First-principles data

| formula | method | remark | result |
|---|---|---|---|
| ScF3(100) (Pm-3m) on a GaAs(100) (F-43m) substrate, lattice match 2 | r²SCAN+rVV10 with HSE06 band edges | - | hole barrier from ScF3 into GaAs -5.41 eV; electron barrier from GaAs into ScF3 2.07 eV |
| CaF2(110) (Fm-3m) on a Sc2Se3(001) (Fddd) substrate | r²SCAN+rVV10 with HSE06 band edges | - | hole barrier from CaF2 into Sc2Se3 -5.19 eV; electron barrier from Sc2Se3 into CaF2 3.05 eV |
| SrPd5(10-10) (P6/mmm)/InP(110) (F-43m) junction | r²SCAN+rVV10 | this method failed a lab check: work of separation | work of separation W_sep 2.83 J m-2 |
| P-3m1 Ho2O2Se(0001) on R-3m Bi2Te3(0001) | r²SCAN+rVV10 with HSE06 band edges | 4f levels left out | hole barrier from Ho2O2Se into Bi2Te3 0.617 eV; electron barrier from Bi2Te3 into Ho2O2Se 3.32 eV |
| Fe3Si(110) (Fm-3m)/Fe(110) (Im-3m) junction | r²SCAN+rVV10 | - | work of separation W_sep 5.41 J m-2; d_min (film–substrate) 2.40 angstrom; contact potential difference V_CPD -0.233 eV |
| Pm-3m YPt3(100) on Pnma MgB4(101) | r²SCAN+rVV10 with HSE06 band edges | this method failed a lab check: a barrier's change between two metals on one substrate | n-type Schottky barrier 0.931 eV; p-type Schottky barrier -0.257 eV |
| Bi2Te2S/HfS2 heterobilayer | r²SCAN+rVV10 with HSE06 band edges | this method failed a lab check: barrier for holes | hole barrier from HfS2 into Bi2Te2S -1.16 eV |
| Fm-3m ScSb(100) on Pa-3 CuS2(100) | r²SCAN+rVV10 | - | work of separation W_sep 1.09 J m-2; d_min (film–substrate) 2.61 angstrom; contact potential difference V_CPD -1.03 eV |